compound & case & functional & remark & result \\
\hline
isolated neutral Sr–In atom pair & vs. E$_{cm}$, classical scattering on the repulsive part of V(r), lowest state found & scalar-relativistic Hartree-Fock & not checked against measurements & momentum-transfer cross section (at 100 eV) 5.37 Å²; momentum-transfer cross section (at 300 eV) 3.26 Å²; momentum-transfer cross section (at 1000 eV) 1.82 Å²; momentum-transfer cross section (at 3000 eV) 0.956 Å² \\
isolated neutral B–Re atom pair & vs. E$_{cm}$, classical scattering on the repulsive part of V(r), lowest state found & scalar-relativistic MP2 & not checked against measurements & momentum-transfer cross section (at 100 eV) 2.52 Å²; momentum-transfer cross section (at 300 eV) 1.48 Å²; momentum-transfer cross section (at 1000 eV) 0.715 Å²; momentum-transfer cross section (at 3000 eV) 0.327 Å² \\
isolated neutral Ne–Ag atom pair & vs. E$_{cm}$, classical scattering on the repulsive part of V(r), lowest state found & scalar-relativistic ωB97M-V & not checked against measurements & momentum-transfer cross section (at 100 eV) 3.32 Å²; momentum-transfer cross section (at 300 eV) 1.93 Å²; momentum-transfer cross section (at 1000 eV) 0.961 Å²; momentum-transfer cross section (at 3000 eV) 0.451 Å² \\
an isolated pair of neutral Be and Ti atoms & lowest electronic state found, classical scattering by the repulsive part of the potential, by centre-of-mass energy & scalar-relativistic MP2 & not checked against measurements & momentum-transfer cross section (at 100 eV) 1.76 Å²; momentum-transfer cross section (at 300 eV) 0.901 Å²; momentum-transfer cross section (at 1000 eV) 0.359 Å²; momentum-transfer cross section (at 3000 eV) 0.135 Å² \\
isolated neutral Ne–Rb atom pair & vs. E$_{cm}$, classical scattering on the repulsive part of V(r), lowest state found & scalar-relativistic CCSD(T) & not checked against measurements & momentum-transfer cross section (at 100 eV) 3.13 Å²; momentum-transfer cross section (at 300 eV) 1.78 Å²; momentum-transfer cross section (at 1000 eV) 0.871 Å²; momentum-transfer cross section (at 3000 eV) 0.390 Å² \\
isolated neutral Ti–Mo atom pair & vs. E$_{cm}$, classical scattering on the repulsive part of V(r), lowest state found & scalar-relativistic LDA & not checked against measurements & momentum-transfer cross section (at 100 eV) 3.55 Å²; momentum-transfer cross section (at 300 eV) 2.34 Å²; momentum-transfer cross section (at 1000 eV) 1.32 Å²; momentum-transfer cross section (at 3000 eV) 0.664 Å² \\
isolated neutral He–Cd atom pair & vs. E$_{cm}$, classical scattering on the repulsive part of V(r), lowest state found & scalar-relativistic MP2 & not checked against measurements & momentum-transfer cross section (at 100 eV) 1.68 Å²; momentum-transfer cross section (at 300 eV) 0.830 Å²; momentum-transfer cross section (at 1000 eV) 0.347 Å²; momentum-transfer cross section (at 3000 eV) 0.127 Å² \\
isolated neutral As–W atom pair & vs. E$_{cm}$, classical scattering on the repulsive part of V(r), lowest state found & scalar-relativistic ωB97M-V & not checked against measurements & momentum-transfer cross section (at 100 eV) 4.71 Å²; momentum-transfer cross section (at 300 eV) 3.01 Å²; momentum-transfer cross section (at 1000 eV) 1.69 Å²; momentum-transfer cross section (at 3000 eV) 0.953 Å² \\
isolated neutral Rb–Xe atom pair & vs. E$_{cm}$, classical scattering on the repulsive part of V(r), lowest state found & scalar-relativistic LDA & not checked against measurements & momentum-transfer cross section (at 100 eV) 6.08 Å²; momentum-transfer cross section (at 300 eV) 3.57 Å²; momentum-transfer cross section (at 1000 eV) 1.88 Å²; momentum-transfer cross section (at 3000 eV) 0.987 Å² \\
an isolated pair of neutral Kr and Xe atoms & lowest electronic state found, classical scattering by the repulsive part of the potential, by centre-of-mass energy & scalar-relativistic LDA & the same calculation in r2SCAN missed its lab check on noble gases' repulsion below 80 eV & momentum-transfer cross section (at 100 eV) 5.93 Å²; momentum-transfer cross section (at 300 eV) 3.50 Å²; momentum-transfer cross section (at 1000 eV) 1.86 Å²; momentum-transfer cross section (at 3000 eV) 0.969 Å² \\
isolated neutral Mg–Au atom pair & vs. E$_{cm}$, classical scattering on the repulsive part of V(r), lowest state found & scalar-relativistic LDA & not checked against measurements & momentum-transfer cross section (at 100 eV) 3.90 Å²; momentum-transfer cross section (at 300 eV) 2.37 Å²; momentum-transfer cross section (at 1000 eV) 1.22 Å²; momentum-transfer cross section (at 3000 eV) 0.614 Å² \\
an isolated pair of neutral Rb and Ba atoms & lowest electronic state found, classical scattering by the repulsive part of the potential, by centre-of-mass energy & scalar-relativistic MP2 & not checked against measurements; less sure, as one determinant describes the pair poorly & momentum-transfer cross section (at 3000 eV) 1.00 Å² \\
an isolated pair of neutral Pd and Lu atoms & lowest electronic state found, classical scattering by the repulsive part of the potential, by centre-of-mass energy & scalar-relativistic LDA & not checked against measurements & momentum-transfer cross section (at 100 eV) 4.74 Å²; momentum-transfer cross section (at 300 eV) 3.19 Å²; momentum-transfer cross section (at 1000 eV) 1.91 Å²; momentum-transfer cross section (at 3000 eV) 1.08 Å² \\
isolated neutral Br–Zr atom pair & vs. E$_{cm}$, classical scattering on the repulsive part of V(r), lowest state found & scalar-relativistic Hartree-Fock & not checked against measurements & momentum-transfer cross section (at 100 eV) 4.96 Å²; momentum-transfer cross section (at 300 eV) 2.99 Å²; momentum-transfer cross section (at 1000 eV) 1.54 Å²; momentum-transfer cross section (at 3000 eV) 0.817 Å² \\
isolated neutral Rb–Ir atom pair & vs. E$_{cm}$, classical scattering on the repulsive part of V(r), lowest state found & scalar-relativistic r2SCAN & not checked against measurements & momentum-transfer cross section (at 100 eV) 4.92 Å²; momentum-transfer cross section (at 300 eV) 3.26 Å²; momentum-transfer cross section (at 1000 eV) 1.88 Å²; momentum-transfer cross section (at 3000 eV) 1.04 Å² \\
isolated neutral Ne–Br atom pair & vs. E$_{cm}$, classical scattering on the repulsive part of V(r), lowest state found & scalar-relativistic LDA & not checked against measurements & momentum-transfer cross section (at 100 eV) 2.82 Å²; momentum-transfer cross section (at 300 eV) 1.69 Å²; momentum-transfer cross section (at 1000 eV) 0.824 Å²; momentum-transfer cross section (at 3000 eV) 0.372 Å² \\